Ta2Nb2Ni5 [Immm]
functional: r²SCAN
ρ_calc: 11.29 g/cm3
average distance from each atom to its closest neighbor: 2.574 Å
cell parameter a: 3.611 Å
unit cell dimension b: 8.242 Å
c lattice constant: 8.314 Å
avg. NN distance at the Ni site (12 neighbors): 2.651 Å

ZnAlGaSe2Te2 [C2, monoclinic]
functional: PBEsol
ρ_calc: 5.089 g/cm3
average distance from each atom to its closest neighbor: 2.489 Å
cell parameter a: 8.029 Å
unit cell dimension b: 11.25 Å
c lattice constant: 5.765 Å
conventional unit-cell parameter β: 133.9 deg

CrBiO3 [Pm-3m, cubic]
functional: r²SCAN
remark: not the ground state
ρ_calc: 8.927 g/cm3
average distance from each atom to its closest neighbor: 2.089 Å
cell parameter a: 3.859 Å
avg. NN distance at the Cr site (6 neighbors): 1.930 Å
experiment: CrBiO3 (perovskite, C2/c): density = 8.715 g/cm³ (from unit-cell volume)

Ti2Si2WC5 [P3m1, trigonal]
functional: r²SCAN
ρ_calc: 5.484 g/cm3
average distance from each atom to its closest neighbor: 1.944 Å
cell parameter a: 3.185 Å
c lattice constant: 13.64 Å
avg. NN distance at the W site (4 neighbors): 2.047 Å